Q: What does LDA give for ordered In0.8Ga0.2P0.8As0.2 (Cm)?
A: The calculated E_LUMO − E_HOMO is 0.000 eV.

Task: estimate the PBE result for the (100) face of WTiO4 (I-4m2) (3.9 Å film).
Answer: work function Φ 4.09 eV

Q: What does HSE06 give for a neutral Sb-on-Al antisite in InAlAsSb (Pmm2) (32-atom cell)?
A: The cell spin magnetic moment is 0.000 μ_B and the maximum atom-resolved spin moment is 0.000 μ_B.

Task: estimate the vdW-DF-cx result for the (0001) face of RbSn3 (P63/mmc) (10.7 Å film) (remark: doubtful: it includes the strain energy of another functional's geometry).
Answer: surface energy γ 0.34 J m⁻²

Task: estimate the PBEsol result for Mg6As2PBr3 (R32) (remark: doubtful).
Answer: total (electronic + ionic) dielectric constant 12.3

Q: What does PBE give for Li2CS3 (C2/c)?
A: The atomic volume is 20.6 Å³ per atom.

Q: What does PBE give for a nitrogen dopant on a carbon site in Sc3PbC (P4/mmm) (under -1.5% of biaxial strain in the (001) plane (on the ordered crystal's own axes), 12.5% N)?
A: The a-axis length is 4.492 angstrom, the c-axis lattice parameter is 4.572 angstrom, the doped-site bond distance d_avg, averaged over the 6 nearest neighbours is 2.249 angstrom and the per-atom volume change ΔV/V0 is -0.245 %.

Q: What does PET-MAD-S 1.6 (machine-learned potential) give for the (111) surface of cubic BaCl2 (Fm-3m) (12.8 Å film)?
A: The surface energy γ is 0.23 J m⁻².

Q: What does PBEsol give for NbZrO4 (P-4m2)?
A: The a-axis length is 3.558 angstrom, the c-axis lattice parameter is 5.060 angstrom, the calculated density is 6.432 g/cm³, the mean nearest-neighbour (NN) spacing is 2.058 angstrom and the average bond length from Zr to its 4 closest atoms is 2.075 angstrom.

Q: What does LDA+SOC give for Na3BSe2S (Cc)?
A: The calculated Eg is 2.07 eV.

Task: estimate the LDA result for SnCuO2 (P4mm) (remark: doubtful: it relaxed to a cell whose proportions differ from the given one's by over 8%).
Answer: density of states within about 0.2 eV of the Fermi energy 0.469 states/eV per atom and ⟨vF⟩ 3.329 10⁵ m/s

Q: What does PBE give for the (010) surface of Pd2GeSi (P21/m) (6.9 Å film)?
A: The work function Φ is 4.36 eV.